formula & symmetry & case & method & remark & result \\
\hline
amorphous InGaZnO$_4$ generated with a cooling rate of 270 K/ps & - & O atom (bonded to 4 In; to 3 In without the defect; 2.60 Å from the defect) at interstitial H (charge -1; as H on metal; nearest metals In at 1.8 Å, In at 1.9 Å, In at 2.6 Å, Zn at 3.2 Å and In at 3.6 Å) & HSE06 on r2SCAN geometries & such values missed their lab check; a learned potential made the glass; usually not the lowest form at this charge & ¹⁷O C_Q 1.68 MHz \\
RhOCl⁻ formation by gas-phase elimination of atomic Cl from RhOCl$_2$⁻ & - & - & ωB97M-V//ωB97X-D3(BJ) & not checked against measurements & energy of dissociation at 0 K 3.23 eV \\
decomposition of adsorbed Ni(CH$_3$N(CH$_3$)CH$_2$CHN(CH$_3$)CH$_3$) to an adsorbed Ni atom and adsorbed CH$_3$N(CH$_3$)CH$_2$CHN(CH$_3$)CH$_3$ on the Si-terminated (111) surface of NiSi$_2$ & - & - & RPBE//rev-vdW-DF2 & an earlier saddle may be higher & intrinsic activation energy of the surface step, from the adsorbed reactant 0.62 eV \\
gaseous Nb(NMe2)5⁻ & - & doublet, anion of: pentakis(dimethylamido)niobium & ωB97X-D3(BJ) & - & shortest central atom–ligand distance d(Nb–N) 2.046 angstrom; longest Nb–N distance from the central atom to a ligand 2.123 angstrom; minimum N-Nb-N angle 89 °; maximum bond angle θ(N-Nb-N) 175 ° \\
gaseous GeCl3(OEt) & - & name: trichloro(ethoxy)germane & r2SCAN-D4//ωB97X-D3(BJ) & not checked against measurements & vertical IE 10.39 eV; vertical electron affinity (VEA) 0.25 eV; EA_adiab 1.75 eV; vertical detachment energy of the anion 3.29 eV \\
dissociation of adsorbed Si$_3$H$_8$ into SiH$_3$SiH$_2$SiH$_2$* and H* on Si-terminated t-WSi$_2$(112) (tetragonal) & - & - & harmonic transition-state theory on RPBE//rev-vdW-DF2 & the reactant is unbound in this method, so this means little & log₁₀ of the forward rate constant k$_f$ (s⁻¹) at 200 °C 7.9; log₁₀ of the forward rate constant k$_f$ (s⁻¹) at 300 °C 8.5; log₁₀ of the forward rate constant k$_f$ (s⁻¹) at 400 °C 8.9 \\
bare α-Al$_2$O$_3$ (0001) substrate & - & O atom (bonded to H and C) of intact adsorbed EtCOOH, coverage 0.73 per nm² & r2SCAN ΔSCF on r2SCAN+rVV10 geometries & not checked against measurements; at best metastable, as a reacted form is lower & initial-state part of the O 1s shift (relative to O bonded to H and C in gaseous EtCOOH) 1.96 eV \\
gaseous MoCl4(OiPr) & - & name: tetrachloro(isopropoxo)molybdenum & r2SCAN-D4//ωB97X-D3(BJ) & not checked against measurements; the ion is at best metastable & IE_ad 8.10 eV \\
α-cristobalite SiO$_2$(101) with a single-silanol density of 4.9 nm⁻² & - & reaction O-AlEt2* + NH2 → O-AlEt(CH2CH2)* + NH3 (hydrogen abstraction by a radical; following O-H* + AlEt3 → O-AlEt2* + C2H6; the grafted Al is bonded to one O and one OH of the surface), 1.63 nm² cell & r2SCAN+rVV10 & not checked against measurements; no other adsorption site was searched & pre-reaction adsorption energy (negative = energetically favorable) -0.59 eV \\
baddeleyite-type HfO$_2$ & - & Sn$_{\mathrm{Hf}}$, charge -1, spin 1/2, about C1 symmetry, nucleus: Sn with 6 O at 2.06 to 2.37 Å, part of the defect and with the most spin & HSE06 hybrid DFT & this charge is never the stable one & atomic spin population (Voronoi partitioning) 0.413 electrons; s-orbital spin population in the atom's PAW sphere 0.531 electrons; net p-electron spin within the atom's projector augmented-wave sphere 0.044 electrons; N$_d$↑ − N$_d$↓ in the atom's PAW sphere -0.003 electrons; f-projected spin magnetization within the atom's PAW sphere 0.002 electrons \\
Au & Fm-3m & F migration by the interstitial mechanism, path: the lowest for long-range travel & r2SCAN meta-GGA & the same calculation in PBEsol missed its lab check & pressure derivative of the migration barrier, dE_m/dP -0.4 Å^3; strain derivative of the migration barrier for biaxial strain in the (111) plane (tensile positive), minimum over orientations -28 meV/%; strain derivative of the migration barrier for biaxial strain in the (111) plane (tensile positive), maximum over orientations 12 meV/%; strain derivative of the migration barrier for uniaxial stress along [100] (tensile strain positive) 0 meV/% \\
P21/c monoclinic phase of HfO$_2$ with Fe dopants at 12.5% of cation sites and charge-neutralizing O vacancies at 3.12% of sites & - & stress-free, one quasi-random Hf28Fe4O62 cell & DFT (PBEsol) & not checked against measurements & energy difference from the polar Pca2_1 phase, E − E(Pca2_1) -57.1 meV per formula unit \\
Ge & Fd$\bar{3}$m & Si_Ge at the ESF on the (111) plane, charge 0, relative to its site in the bulk & PBEsol on rescaled r2SCAN geometries (VASP) & not checked against measurements & relative energy of the site with local cubic stacking at a distance of 1.2 Å from the middle of the fault -0.011 eV; site energy ΔE in a hexagonal (ABA) stacking environment, 2.0 Å from the central plane of the planar defect 0.009 eV \\
clean p(2×2) Si(100) with tilted (buckled) surface dimers and adsorbed NbCl$_5$ & - & coverage 0.85 per nm², intact & r2SCAN+rVV10 & this method missed its lab check; the gap nearly closes, so it's sensitive to the cell and method; at best metastable, as a reacted form is lower in r2SCAN+rVV10 & energy of adsorption, negative when adsorption is favorable -2.73 eV \\
w-AlN & - & Be$_{\mathrm{Al}}$, charge -1, no free-carrier scattering, 1e20 defects/cm³, averaged over directions & HSE06 (partly with r2SCAN force constants) + T-matrix and Boltzmann transport & the same calculation in r2SCAN missed its lab check on dopants that give free carriers; the defect's scattering is probably a little low & lattice thermal conductivity at 300 K with a boundary scattering length of 20 nm 31.8 W/(m K); lattice thermal conductivity at 300 K with a boundary scattering length of 100 nm 78.1 W/(m K); lattice thermal conductivity at 300 K with a boundary scattering length of 1000 nm 162 W/(m K) \\
gas-phase reaction GaMe2(nBu) → GaHMe2 + C4H8 & - & C4H8: 1-butene & transition-state theory on r2SCAN-D4//PBE0-D3(BJ) & not checked against measurements & log10(k∞/s⁻¹) at 200 °C -0.6; log10(k∞/s⁻¹) at 300 °C 1.9; log10(k∞/s⁻¹) at 400 °C 3.6 \\
Pca2_1 Hf$_{0.5}$Zr$_{0.5}$O$_2$(001) ferroelectric capacitor with CoAl(110) top and bottom electrodes in short circuit & - & 8 cation planes thick, ordered alloy, CsCl-type CoAl strained to fit the film, abrupt single-domain model, polarization counted from cubic fluorite, at the interface that the polarization points away from & r2SCAN+rVV10 & not checked against measurements; the electrode is strained by up to 6.9% & surface density of contacts between the film's Hf and the electrode's Co 5.0 per nm²; closest Hf(film)···Co(electrode) contact 3.15 angstrom; ⟨d⟩ of Hf(film)–Co(electrode) contacts 3.17 angstrom; surface density of contacts between the film's Zr and the electrode's Co 5.0 per nm²; closest Zr(film)···Co(electrode) contact 3.21 angstrom; ⟨d⟩ of Zr(film)–Co(electrode) contacts 3.28 angstrom \\
product complex of the gas-phase ligand exchange Rh(Me-amd)(CO)2 + AlH3 → RhH(CO)2 + AlH2(Me-amd) & - & singlet; Me-amd: N,N'-dimethylacetamidinate & r2SCAN-D4//ωB97X-D3(BJ) & not checked against measurements & enthalpy minus the summed enthalpies of the isolated reactants, all at 298 K -246.9 kJ/mol \\
amorphous 4:1:1 indium-gallium-zinc oxide & - & O atom (neighbours Ga at 1.94 Å (which has 4 O), Ga at 1.98 Å (3 O), In at 2.23 Å (6 O), In at 2.41 Å (5 O); 1.71 Å from the defect) at an O vacancy (charge 0; the missing O was bonded to 1 In and 2 Ga; nearest metals Ga at 1.4 Å, In at 1.9 Å, Ga at 2.0 Å, In at 3.5 Å and In at 3.6 Å) & LAK on r2SCAN geometries & such values missed their lab check; a learned potential made the glass & ¹⁷O C_Q 2.67 MHz; η (EFG) 0.47 \\
CaF2 & Fm-3m & interstitial W & G0W0 from r2SCAN + r2SCAN relaxation energies & a lower state may be missing; spin-orbit coupling matters here, and is left out; less sure for a partly filled d or f shell; the host's gap may be too narrow; not converged with the cell's size; not checked against measurements & ε(0/+1) − E$_v$ 9.04 eV \\
isolated Mo adatom on Rh(111) covered with 0.25 ML of Cl & - & - & r2SCAN+rVV10 & this method missed its lab check on metal adatoms; the adatom is metastable, as it's lower once it enters or rearranges the surface; the slab's magnetism may be an artefact; the added element's arrangement is assumed & energy change on adsorbing an isolated atom on the surface (negative if bound) -5.395 eV \\
tetragonal TiPbO$_3$ & P4mm & Sb$_{\mathrm{Pb}}$, with the pure elements as reservoirs & rev-vdW-DF2 with HSE06 band edges & not checked against measurements & defect formation energy with E$_F$ halfway between the VBM and CBM 0.24 eV; favoured charge state with the Fermi energy at the middle of the band gap 1 e \\
Zn+Hf co-substituted GaN in the zinc blende structure (cation site fractions: Zn 4.17%, Hf 4.17%) & - & stress-free, one quasi-random Ga44Zn2Hf2N48 cell & DFT (PBEsol) & not checked against measurements & relative energy (wurtzite phase = 0) 21.9 meV per formula unit \\
gas-phase reaction Sn(iPr)4 → Sn(iPr)3 + iPr & - & - & ωB97M(2)//PBE0-D3(BJ) & - & ΔH$_{diss}$(298 K) of the bond 262.6 kJ/mol \\
Mo & Im-3m & Mg on Mo's site & LAK + defect scattering theory & - & specific residual resistivity (dilute limit) 4.55 μΩ cm per at.% \\
the reaction 6 Al(CH3CH(CH2)CH3)3(g) + Ru(C6H6)(chd)(g) → RuAl6(s) + chd(g) + C6H6(g) + 17/2 CH3CH(CH3)CH3(g) + 19/2 CH3C(CH2)CH3(g) + 1/2 H2(g) & - & chd: 1,3-cyclohexadiene & r2SCAN+rVV10//rev-vdW-DF2 & this method missed its lab check, putting depositions too far uphill & ΔE$_{el}$ for the reaction -2.28 eV; reaction Gibbs energy at 200 °C with all gaseous species at partial pressures of 1 bar -12.58 eV; reaction Gibbs energy at 300 °C with all gaseous species at partial pressures of 1 bar -14.58 eV; reaction Gibbs energy at 400 °C with all gaseous species at partial pressures of 1 bar -16.56 eV \\
the 180° domain wall on (010) in polar orthorhombic (Pca21) Hf0.5Zr0.5O2 & - & with the tetragonal pattern reversed and the polar layers shifted by half a cell, cations ordered in planes that alternate along c, at +1% biaxial strain across the polar axis & r2SCAN+rVV10 & not checked against measurements & difference in polarization between the two sides of the wall, O staying in its cation tetrahedron 100.6 μC/cm2; expansion normal to the domain wall 4 pm \\
bare tungsten(110) & - & reaction Ru(EtCp)2 → C14H17Ru* + H* (by C-H scission; Ru(EtCp)2 = bis(ethylcyclopentadienyl)ruthenium) at a full inhibitor layer of (dimethylamino)trimethylsilane (bound by SiMe3(NMe2) → SiC5H14N* + ½ H2; 2.0 per nm²), less one molecule per cell,, 1.48 nm² cell & rev-vdW-DF2//r2SCAN+rVV10 & not checked against measurements; other bonds change too & energy of the transition state with respect to the separated reactants -2.94 eV; transition-state energy difference between the inhibited and uninhibited surfaces (inhibited − uninhibited, each at its best site) 0.52 eV; adsorbed-product state energy with respect to the isolated reactants -3.90 eV \\
oxygen vacancy in 4:2:3 amorphous In-Ga-Zn oxide (In:Ga:Zn cation ratio) & - & 168-atom sample no. 3, Fermi level at the conduction band minimum, against ½O2 & HSE06 (relaxed in HSE06) & a learned potential made the glass; not checked against measurements; corrected for the glass's own relaxation & E$_f$ + E$_m$ (lowest formation energy, long-range migration barrier), q = +2 3.33 eV \\
aqueous cleavage of the Si-H bond of Si(SiH3)(NH2)(OH)-H (a cluster model of silicon with nitrogen) by F⁻ & - & 3 further explicit waters, etchant at 1 mol/L, an alternative to the lowest path found, associative path & ωB97M-V/SMD//B3LYP-D4 & this method missed its lab check & Gibbs energy of activation at 25 °C taken as the largest increase from the reactants or any preceding minimum 86.5 kJ/mol \\
Al$_3$Os$_2$ & I4/mmm & Al$_{\mathrm{Os}}$ & PBEsol + dilute-defect thermodynamics & not checked against measurements; uses lower magnetic states in which it wasn't relaxed & apparent activation energy of defect formation at 300 °C in the perfectly stoichiometric compound 1.36 eV; effective formation energy at 300 °C with 0.2 at.% excess Al 0.00 eV; effective formation energy at 300 °C with 0.2 at.% excess Os 2.72 eV \\
Sb on Sn's site beside a vacancy of S in free-standing monolayer 1T-SnS2 & - & - & HSE06 hybrid DFT & such values missed their lab check & ε(0/+1) − E$_v$ 1.89 eV; E$_c$ − ε(0/+1) 0.63 eV; (+1/0) transition level referenced to vacuum -5.55 eV; ε(-1/0) − E$_v$ 2.12 eV; E$_c$ − ε(-1/0) 0.40 eV; (0/-1) transition level referenced to vacuum -5.32 eV \\